Calculated properties

Within r2SCAN, rock-salt YSb [Fm-3m] is found to have a total magnetic moment per atom of 0.00 μB/atom. Within PBEsol, Reuss's bound at 300 K, cubic KW2O6 (potassium tungsten oxide) [Fm-3m] is found to have a PBEsol Reuss bulk modulus KR at 300 K of 228 GPa. Within r2SCAN, cubic indium fluoride (InF3) [Pm-3m] is found to have a total magnetic moment per atom of 0.00 μB/atom. Experiment gives BiTh2N2 (I4/mmm) a density of 10.3 g/cm³ (U2N2Sb type, body-centered tetragonal, X-ray density). Within r2SCAN, tetragonal BiTh2N2 (bismuth thorium nitride) [I4/mmm] is found to have a density ρ of 9.94 g cm⁻³, a formation energy with respect to competing phases of -171 meV per atom, an atomization energy per atom of 6.47 eV per atom and a N(EF) of 0.16 per eV per atom. rhombohedral RbLaSe2 (rubidium lanthanum selenide) [R-3m] was studied in r²SCAN+rVV10, where its calculated electronic band gap equals 2.58 eV. cubic TbHg intermetallic [Pm-3m] was studied in PBEsol, where its PBEsol orientation-averaged coefficient of linear thermal expansion α at 300 K in the full quasiharmonic approximation equals 14.2 10⁻⁶/K, its magnitude ratio of negative to positive mode contributions to the CTE at 300 K (PBEsol) equals 5 % and its mismatch in average coefficient of linear thermal expansion (CLTE) at 300 K against a reference of 21 × 10⁻⁶/K (PBEsol) equals 8.0 10⁻⁶/K. orthorhombic K2PdH2 (potassium palladium hydride) [Fdd2] was studied in r2SCAN, where its density ρ equals 2.59 g cm⁻³ and its atomization energy per atom equals 2.37 eV per atom. Within r²SCAN+rVV10, tetragonal K2HfNiAs2 (potassium hafnium nickel arsenide) [P-4m2] is found to have a total magnetic moment per atom of 0.00 μB/atom. Within a calculation of effective masses (r²SCAN on HSE06's structure, without spin-orbit coupling), rhombohedral cadmium metasilicate (CdSiO3) [R-3c] is found to have a hole effective mass in the lightest direction of 1.97 m₀, a largest principal effective mass of holes of 1.98 m₀, a VB1–VB2 splitting at the VBM of 0.00 eV, a smallest splitting between the lowest and next conduction bands near the conduction band minimum of 1.28 eV and a smallest separation ΔE_min to the next band for near-edge hole states of 0.00 eV. rhombohedral CaLa3P2Se2 [R-3m] was studied in linear response in PBEsol, where its total EPC strength equals 0.13. cubic ReBe4Ge (rhenium beryllium germanide) [F-43m] was studied in PBEsol, where its density ρ equals 8.36 g cm⁻³ and its N(EF) equals 0.42 per eV per atom. Within r²SCAN+rVV10, cubic SrPdCl6 (strontium palladium chloride) [F-43m] is found to have a conduction-band effective mass of 0.54 m₀. Within r2SCAN, rhombohedral Na3HO [R3c] is found to have a density ρ of 1.82 g cm⁻³, a formation energy with respect to competing phases of 48 meV per atom and an atomization energy per atom of 2.57 eV per atom. Within r²SCAN, from the Fermi surface, hexagonal ThMn2Ga3 intermetallic [P6/mmm] is found to have a mean intraband plasma frequency of 4.44 eV. orthorhombic AgScS2 (silver scandium sulfide) [Pnma] was studied in r2SCAN, where its density ρ equals 4.51 g cm⁻³, its formation energy with respect to competing phases equals 16 meV per atom and its atomization energy per atom equals 4.61 eV per atom. Within r2SCAN, monoclinic sodium tellurite (Na2TeO3) [P21/c] is found to have a r2SCAN high-frequency relative permittivity of 3.38. NaY(CN2)2 [R-3m] was studied in r2SCAN, where its total magnetic moment per atom equals 0.00 μB/atom. Within r2SCAN, RbH2IBr2 [Cm] is found to have a volume of 32.5 Å³/atom. Within r2SCAN, trigonal TlGeSbO6 [P312] is found to have a total magnetic moment per atom of 0.00 μB/atom. tetragonal Co3Cu2Be3Si (cobalt copper beryllium silicide) [I4mm] was studied in r2SCAN, where its density ρ equals 7.02 g cm⁻³, its atomization energy per atom equals 4.49 eV per atom and its N(EF) equals 0.23 per eV per atom. Within HSE06, tetragonal cadmium chromate (CdCrO4) [I41/amd] is found to have a calculated electronic band gap of 3.54 eV. orthorhombic HgCdS2 (mercury cadmium sulfide) [Ibam] was studied in HSE06, where its calculated direct band gap equals 3.13 eV. monoclinic Nb2MoAsTe3 [P21/m] was studied in r²SCAN+rVV10, where its E_form equals -0.48 eV per atom. hexagonal LiRh6BeP3 (lithium rhodium beryllium phosphide) [P-6m2] was studied in r2SCAN, where its total magnetic moment per atom equals 0.00 μB/atom.